Q: What does r²SCAN+rVV10//rev-vdW-DF2 give for atomic H adsorbed on Ru(0001) precovered with 5.0 H per nm² (1.59 nm² cell) (remark: the same calculation in rev-vdW-DF2 missed its lab check on clean surfaces; the clean surface's cell may differ in width)?
A: The ΔE_ads relative to the clean surface (positive = weaker adsorption) is 0.05 eV.

Task: estimate the PBEsol on HSE06 geometries result for the point defect Tc_i in Si (charge -1, spin 1, about Td symmetry, nucleus: Si with 4 Si at 2.31 to 2.36 Å, 4.77 Å from the atom with the most spin, mean of 4 alike) (remark: sensitive to the k-mesh; the isotropic part lacks core polarization).
Answer: Fermi-contact hyperfine coupling a for silicon-29 3.94 MHz and anisotropic HF interaction constant b for ²⁹Si (defined by A∥ = a + 2b) 0.08 MHz

Q: What does r²SCAN give for an In atom (bonded to 5 O; 3.46 Å from the defect) at an O vacancy holding one H (charge +1; as H on metal; the missing O was bonded to 3 In and 1 Zn; nearest metals Zn at 2.0 Å, In at 2.2 Å, In at 2.2 Å, In at 2.7 Å and Zn at 3.3 Å) in amorphous In-Zn-O with In:Zn = 1:1 (remark: such values missed their lab check, which had only other elements; a learned potential made the glass)?
A: The quadrupole coupling constant C_Q of ¹¹⁵In is 228 MHz and the asymmetry parameter η of the electric field gradient tensor is 0.17.

Task: estimate the PW6B95-D3(BJ)//ωB97X-D3(BJ) result for the gas-phase reaction Ru(C2H5)Cp(CO) + HOSiH2OSiH2OH → RuH(OSiH2OSiH2OH)(C2H5)Cp(CO) (second reactant: a molecular model of a pair of neighbouring silanols; surface modeled: silica) (remark: not checked against measurements; a proton relay through the neighboring OH wasn't searched, and can be far lower).
Answer: Δ‡H at 298 K (singlet PES, referenced to separated reactants) 72.0 kJ/mol

Q: What does binary-encounter-Bethe (BEB) theory on Hartree-Fock orbitals with an ωB97M-V threshold give for gaseous GaBr2I (name: dibromoiodogallium) (remark: not checked against measurements)?
A: The total cross section for ionization by electron impact at 100 eV is 14.0 Å², the total cross section for ionization by electron impact at 200 eV is 10.6 Å², the total cross section for ionization by electron impact at 500 eV is 6.12 Å² and the total cross section for ionization by electron impact at 1000 eV is 3.72 Å².

Q: What does HSE give for near-interfacial V_O defect with one S atom added, a-SiO2 on a-InGaZnO4, model #2 (in the amorphous InGaZnO4, 2.3 Å away from interface 1) (remark: one site in one model)?
A: The total spin magnetic moment (q = +1) is 1 μB, the shortest bond distance from the S atom, to a neighbouring Ga, charge state +1 is 2.32 Å, the IAO charge of the S atom, charge state +1 is -0.26 e and the Hirshfeld spin population of the most spin-polarized atom, S, charge state +1 is 0.45 μB.

Task: estimate the r²SCAN+rVV10 on rescaled r²SCAN geometries result for the point defect F_i in Cu (Fm-3m) (most stable configuration, F chemical potential from HF (reactant) and H2 (product)) (remark: not checked against measurements).
Answer: heat of solution without zero-point correction 3.07 eV and impurity solution energy after r2SCAN zero-point correction 3.01 eV

Task: estimate the PW6B95-D3(BJ)//ωB97X-D3(BJ) result for an intermediate of the gas-phase ligand exchange Ti(N(CH3)2)4 + AlH(CH3)2 → TiH(N(CH3)2)3 + Al(N(CH3)2)(CH3)2 (singlet, both breaking and forming bonds present) (remark: not checked against measurements).
Answer: 298 K enthalpy referenced to the isolated reactants -135.7 kJ/mol

Q: What does rev-vdW-DF2 give for the reaction HMe-amd* → Me-amd* + H* on Si-terminated NiSi2(111) (HMe-amd: N,N'-dimethylacetamidine, Me-amd: N,N'-dimethylacetamidinate) (remark: this method missed its lab check)?
A: The activation barrier relative to the adsorbed reactant is 0.75 eV and the ETS − E(gas-phase reactant) is -0.69 eV.

Task: estimate the RPBE at r²SCAN's lattice result for a nearest-neighbor Al_Ga–Ga_i pair in beta-Ga2O3 (C2/m) (charge +1, at a 4-fold site of Ga, Cs symmetry, local vibrational mode: the only one) (remark: its lab check passed, but had no case like this; the structure may be metastable in r2SCAN).
Answer: harmonic frequency ω 884 1/cm

Q: What does rev-vdW-DF2 give for an adsorbed layer of CH3O on Si-terminated NbSi2(10-12) (lateral cell area: 1.53 nm²) (remark: the surface itself rearranges; may be far too high, as forms that rebuild the surface were set aside)?
A: The work function for an areal density of 12.4 adsorbates per nm² is 2.50 eV, the mean atoms-in-molecules (Bader) net charge per adsorbate at 12.4 per square nanometre is -0.82 e, the work function for an areal density of 13.0 adsorbates per nm² is 2.42 eV and the mean atoms-in-molecules (Bader) net charge per adsorbate at 13.0 per square nanometre is -0.82 e.

Task: estimate the RPBE ΔSCF on r²SCAN+rVV10 geometries result for a C atom (bonded to 2 H and C, and to 3 Mo of the surface) of intact adsorbed C2H4 on Mo(110)-(2×1)-O (θ = 1/2, 3-fold hollow sites) (surface coverage 0.89 nm⁻²) (remark: not checked against measurements; a bond of the surface opens).
Answer: vacuum-referenced C 1s binding-energy shift (work function of the adsorbate-free surface added) vs. gas-phase C2H4 (C bonded to 2 H and C) -1.85 eV